Computed values

1. triclinic Ge$_4$SeS$_3$ (space group P$\bar{1}$), Pd$_{\mathrm{Ge}}$, chemically ordered alloy, 2i lattice site, coordination shell of 2 S and 1 Se with mean radius 2.48 Å: DD-RSH-CAM zero-phonon energy for hole capture at a centre of charge -2 1.00 eV, Franck-Condon shift d$_{FC}$ for capture of a hole by a center of charge -2 0.54 eV, mean phonon energy E$_{ph}$ for capture of a hole by the -2 charge state 18 meV, lower limit on the Huang–Rhys factor for hole capture by a center of charge -2 30.6, classical nonradiative hole-trapping barrier (defect charge -2 before capture) 0.10 eV, PL peak position for radiative hole capture by the -2 charge state 0.47 eV
2. MgZn3Se4 (space group P-43m), As on Se's site, an ordered alloy: HSE06 hybrid DFT (remark: not checked against measurements) zero-phonon energy for electron capture at a centre of charge 0 1.69 eV, lattice reorganization energy λ (e⁻ capture, initial q = 0) 0.50 eV, average phonon energy ⟨ħω⟩ for electron trapping at a defect of charge 0 28 meV, Huang–Rhys factor (lower bound) for electron capture in the 0 charge state 18.1, classical energy barrier to non-radiative electron capture by the defect in charge state 0 0.70 eV, emission maximum assuming radiative electron capture by a center of charge 0 1.19 eV
3. α-TeO2 (space group P41212), interstitial Pd: r²SCAN with HSE06 band edges (remark: a lower state may be missing) zero-phonon energy for hole capture at a centre of charge 0 2.16 eV, Franck-Condon shift d$_{FC}$ for capture of a hole by a center of charge 0 1.12 eV, mean phonon energy E$_{ph}$ for capture of a hole by the 0 charge state 33 meV, classical nonradiative hole-trapping barrier (defect charge 0 before capture) 0.25 eV, luminescence band width at 300 K for capture of a hole by the defect with charge 0 0.60 eV
4. cubic AlGa$_3$P$_4$ (space group P$\bar{4}$3m), Rh$_{\mathrm{Ga}}$, atomically ordered alloy: r²SCAN with HSE06 band edges (remark: a lower state may be missing) zero-phonon energy for electron capture at a centre of charge +1 1.62 eV, lattice reorganization energy λ (e⁻ capture, initial q = +1) 0.24 eV, average phonon energy ⟨ħω⟩ for electron trapping at a defect of charge +1 28 meV, Huang–Rhys factor (lower bound) for electron capture in the +1 charge state 8.6, classical energy barrier to non-radiative electron capture by the defect in charge state +1 1.97 eV, PL FWHM (300 K, electron capture, initial charge +1) 0.27 eV
5. Aurivillius-phase Ta$_2$Bi$_2$SrO$_9$ (space group Cmc2$_1$), Pt$_{\mathrm{i}}$: r²SCAN with HSE06 band edges (remark: a lower state may be missing) zero-phonon energy for electron capture at a centre of charge +4 2.35 eV, lattice reorganization energy λ (e⁻ capture, initial q = +4) 0.63 eV, PL FWHM (300 K, electron capture, initial charge +4) 0.54 eV
6. α-AlF3 (space group R-3c), Bi on Al's site: r²SCAN with HSE06 band edges zero-phonon energy for electron capture at a centre of charge +1 8.00 eV, lattice reorganization energy λ (e⁻ capture, initial q = +1) 1.41 eV, average phonon energy ⟨ħω⟩ for electron trapping at a defect of charge +1 82 meV, Huang–Rhys factor (lower bound) for electron capture in the +1 charge state 17.2, classical energy barrier to non-radiative electron capture by the defect in charge state +1 7.73 eV, PL FWHM (300 K, electron capture, initial charge +1) 0.83 eV
7. cubic CdMg$_3$Te$_4$ (space group P$\bar{4}$3m), Ag$_{\mathrm{Mg}}$, atomically ordered alloy: DD-RSH-CAM (remark: this method missed its lab check on levels) zero-phonon energy for electron capture at a centre of charge 0 2.63 eV, lattice reorganization energy λ (e⁻ capture, initial q = 0) 0.24 eV, average phonon energy ⟨ħω⟩ for electron trapping at a defect of charge 0 21 meV, Huang–Rhys factor (lower bound) for electron capture in the 0 charge state 11.3, classical energy barrier to non-radiative electron capture by the defect in charge state 0 5.96 eV, emission maximum assuming radiative electron capture by a center of charge 0 2.39 eV
8. C-type Dy$_2$O$_3$, Ti$_{\mathrm{i}}$: DD-RSH-CAM (remark: a lower state may be missing; this method missed its lab check on levels) zero-phonon energy for electron capture at a centre of charge +4 3.59 eV, lattice reorganization energy λ (e⁻ capture, initial q = +4) 1.53 eV, emission maximum assuming radiative electron capture by a center of charge +4 2.06 eV, PL FWHM (300 K, electron capture, initial charge +4) 0.86 eV
9. rutile GeO2 (space group P42/mnm), Ru on Ge's site: r²SCAN with HSE06 band edges zero-phonon energy for electron capture at a centre of charge +1 2.47 eV, lattice reorganization energy λ (e⁻ capture, initial q = +1) 0.63 eV, average phonon energy ⟨ħω⟩ for electron trapping at a defect of charge +1 81 meV, Huang–Rhys factor (lower bound) for electron capture in the +1 charge state 7.8, classical energy barrier to non-radiative electron capture by the defect in charge state +1 1.35 eV, PL FWHM (300 K, electron capture, initial charge +1) 0.56 eV
10. monoclinic Al$_7$ScN$_8$ (space group Cm), Nb$_{\mathrm{Al}}$, alloy with ordered site occupancy, 2a crystallographic site with 4 adjacent nitrogen atoms, 1.91 Å away on average: r²SCAN with HSE06 band edges zero-phonon energy for hole capture at a centre of charge +1 2.95 eV, Franck-Condon shift d$_{FC}$ for capture of a hole by a center of charge +1 0.76 eV, mean phonon energy E$_{ph}$ for capture of a hole by the +1 charge state 88 meV, lower limit on the Huang–Rhys factor for hole capture by a center of charge +1 8.7, classical nonradiative hole-trapping barrier (defect charge +1 before capture) 1.58 eV, luminescence band width at 300 K for capture of a hole by the defect with charge +1 0.63 eV
11. zinc-blende CdTe (space group F$\bar{4}$3m), Pd$_{\mathrm{Cd}}$: HSE06 hybrid DFT zero-phonon energy for electron capture at a centre of charge 0 0.84 eV, lattice reorganization energy λ (e⁻ capture, initial q = 0) 0.19 eV, average phonon energy ⟨ħω⟩ for electron trapping at a defect of charge 0 14 meV, Huang–Rhys factor (lower bound) for electron capture in the 0 charge state 14.1, classical energy barrier to non-radiative electron capture by the defect in charge state 0 0.54 eV, emission maximum assuming radiative electron capture by a center of charge 0 0.64 eV
12. InAl3As4 (space group P-43m), Pd on Al's site, an ordered alloy: DD-RSH-CAM zero-phonon energy for electron capture at a centre of charge 0 1.42 eV, lattice reorganization energy λ (e⁻ capture, initial q = 0) 0.19 eV, average phonon energy ⟨ħω⟩ for electron trapping at a defect of charge 0 24 meV, Huang–Rhys factor (lower bound) for electron capture in the 0 charge state 8.0, classical energy barrier to non-radiative electron capture by the defect in charge state 0 1.92 eV, emission maximum assuming radiative electron capture by a center of charge 0 1.22 eV